DFT results

According to r²SCAN+rVV10, alpha-GeSe in Pnma (-0.75% uniaxial strain along [010]) has a harmonic mean of the directional hole effective masses of 0.984 mₑ, an energy difference ΔE with respect to the unstrained lattice of 0.169 meV atom⁻¹ and a longitudinal stress in uniaxial tension (+) or compression (−) of -0.419 GPa. According to GGA-PBEsol, Cs<sub>2</sub>PdF<sub>3</sub>Br in Amm2 (remark: doubtful) has a harmonic mean of the directional hole effective masses of 3.547 mₑ.